DFT results

crystal; case; method; remark; d_TS(H–C) of the bond formed in the reaction [angstrom]; d_TS(Ru–O) of the bond formed in the reaction [angstrom]; d_TS(O–H) of the bond cleaved in the reaction [angstrom]; lower bound on the imaginary frequency along the reaction coordinate at the transition state [cm^-1]
methylated a-SiO2 slab modeling SiOCH, bearing 2.8 Si-CH3 groups and 1.4 OH groups per nm²; reaction O-H* + Ru(PhEt)(Et-chd) → O-Ru(PhEt)(Et-chd·H)* (Ru(PhEt)(Et-chd) = (1-ethyl-1,4-cyclohexadiene)(ethylbenzene)ruthenium), 1.45 nm² cell; r²SCAN+rVV10; "one patch of a glass that a learned potential made; the slab may have a lower form"; 1.14; 2.80; 2.00; 134